First-principles data

a-InGaZnO4 at a low density of 4.75 g/cm³, O atom (neighbours Ga at 1.82 Å (which has 3 O), Ga at 1.88 Å (4 O), In at 2.21 Å (5 O); 2.78 Å from the defect) at an O vacancy (charge +1; the missing O was bonded to 2 In and 1 Ga; nearest metals Ga at 1.9 Å, In at 2.0 Å, In at 2.5 Å, Ga at 3.3 Å and In at 3.7 Å)
functional: LAK on r2SCAN geometries
remark: not checked against measurements; a learned potential made the glass; this form is never the stable one in HSE06
A_iso(¹⁷O): -39.5 MHz
oxygen-17 principal hyperfine parameter A of smallest magnitude: -27.1 MHz
¹⁷O hyperfine principal value (intermediate in magnitude): -27.6 MHz
principal value of A(¹⁷O) with the largest magnitude: -63.7 MHz